pristine Mo(110), surface Mo atom (bonded to H and 10 Mo, and to C of the adsorbate; 0.1 Å above the adsorbate-free surface's top heavy atom; one of 2 alike) beside reacted SiH2(NEt2)2 (split into C8H21N2Si (on Mo) and H (on Mo)), coverage 0.65 per nm²; RPBE ΔSCF on r2SCAN+rVV10 geometries (remark: its lab check passed, but had no case like this; other products may be lower); Mo 3d5/2 BE (vs. EF, one-point calibration to experiment): 227.80 eV; binding energy offset of the molybdenum 3d5/2 photoemission peak from the substrate's own peak: -0.09 eV
hydroxylated monoclinic HfO2(-111), with 2.3 terminal OH and 2.3 bridging OH per nm², reaction Co(CO)3(NO) → Co(CO)2(NO)* + CO (neutral ligand's displacement), 1.31 nm² cell; ωB97M-V//r2SCAN+rVV10 (remark: not checked against measurements; a more strongly bound state lies off this path; its electronic state is in doubt); reactant adsorption energy (negative if bound): -0.81 eV
pristine Ir(111), ordered monolayer of the phosphonic acid C11H25O4P (R-PO(OH)2 → RPO3H* + ½ H2, R = 11-hydroxyundecyl); optB88-vdW on rev-vdW-DF2 geometries (remark: not checked against measurements; a thicker slab probably binds a little more strongly; a small difference, which magnifies errors); reaction energy per additional molecule as coverage goes from 3.93 to 4.49 nm⁻² (negative if favourable): -2.0 eV; reaction energy per additional molecule as coverage goes from 4.49 to 5.24 nm⁻² (negative if favourable): -2.2 eV
amorphous InGaO_x (In/Ga = 2/1), H atom (neighbours In at 1.83 Å (which has 4 O), In at 2.37 Å (5 O); nearest O at 2.59 and 2.63 Å) at an O vacancy holding one H (charge -1; as H on metal; the missing O was bonded to 4 In; nearest metals In at 2.0 Å, In at 2.2 Å, In at 2.4 Å, In at 2.6 Å and Ga at 3.4 Å); HSE06 on r2SCAN geometries (remark: such values missed their lab check, which had only other elements; a learned potential made the glass; it may ionize in a larger cell; metals trap two of the electrons, and in HSE06 such forms are almost never as stable as charge +1; includes a lasting rearrangement of the glass); ²H QCC (C_Q): 0.053 MHz; EFG asymmetry parameter η: 0.17
rutile germanium(IV) oxide (space group P4₂/mnm), vanadium substituting for Ge, charge 0, spin 1/2, about D2h symmetry, nucleus: O with 2 Ge at 1.88 Å and 1 V at 1.92 Å, 1.92 Å from the atom with the most spin, mean of 2 alike; PBEsol on HSE06 geometries; isotropic hyperfine parameter a for ¹⁷O: 3.38 MHz; ¹⁷O dipolar hyperfine coupling T (A∥ = a_iso + 2T): 1.12 MHz; CQ(¹⁷O): 5.73 MHz; atomic spin population (Voronoi partitioning): -0.012 electrons
bare Ni(111), ordered monolayer of the carboxylic acid C13H23F3O2 (R-COOH → RCOO* + ½ H2, R = 12,12,12-trifluorododecyl), 3.85 molecules per nm², 1 per cell; optB88-vdW on rev-vdW-DF2 geometries (remark: this kind of calculation missed its lab check; such changes were mostly too negative; noisy by about 0.05 eV); coating-induced work function change: -0.51 eV
a 4-atom Co cluster on bare monoclinic WO3(001), lowest form found, unreacted with the surface; r2SCAN+rVV10 (remark: this method missed its lab check; may include a change of the surface itself; an atom lies within the surface; includes the cost of raising sunken adatoms to the surface); island binding energy per atom with respect to well-separated adatoms (> 0 if bound): -0.60 eV; energy to remove one atom from the cluster as an isolated adatom: -0.75 eV
layered hexagonal (held flat) AlN with Ca on 8.33% of the cation sites and Zr on 8.33% of the cation sites, clamped to the wurtzite phase's (0001) plane at -3% biaxial strain, one quasi-random Al40Ca4Zr4N48 cell; r2SCAN+rVV10; ECN of Al: 3.4; mean interatomic distance from Al to its bonded neighbors: 1.797 Å; ECN of Ca: 3.9; mean interatomic distance from Ca to its bonded neighbors: 2.160 Å; ECN of Zr: 3.9; mean interatomic distance from Zr to its bonded neighbors: 2.025 Å
a 3-atom Ag cluster on α-cristobalite SiO2(101) with 2.4 OSiMe3 and 2.4 OH per nm², unreacted with the surface; DFT-PBEsol (remark: the same calculation in r2SCAN+rVV10 missed its lab check; may include a change of the surface itself; an atom lies within the surface; the flat form isn't level); energy of the non-flat (heaped or upright) geometry referenced to the flat-lying geometry: -0.14 eV
wurtzite aluminium nitride, pair made of Ge substituting for Al and Zr substituting for Al, charge +1, spin 1/2, about Cs symmetry, nucleus: Zr with 5 N at 2.04 to 2.71 Å, part of the defect and with the most spin; PBEsol on HSE06 geometries (remark: hardly checked against measurements for such a metal; this charge is never the stable one; the orbital term is left out, and may be large; the isotropic part lacks core polarization); anisotropic component (A∥ − A_iso)/2 of the ⁹¹Zr hyperfine tensor: 18.3 MHz
TiSi₂ (titanium disilicide) (space group Fddd), ruthenium atoms randomly occupying titanium lattice sites, 11.9 per 100 lattice sites, or 36% of the Ti sites; DFT-PBEsol; RMS atomic displacement from lattice sites: 0.06 Å; maximum principal strain relative to the perfect crystal at equal volume, in any cell, ±2 percentage points: 2.2 %
zincblende gallium(III) antimonide (space group F4̄3m), vacant Sb site, net spin 0 μB at charge +1 and 1 μB at charge 0; r2SCAN + one-dimensional multiphonon theory with HSE06 coupling (remark: one charge is never the lowest (negative U); the carrier changes its orbital on the way; one vibration describes it poorly; other routes probably dominate; such values missed their lab check badly, and real capture can be far faster); direct non-radiative multiphonon capture cross-section for electrons at 300 K, defect initially in charge state +1: 1.3e-15 cm²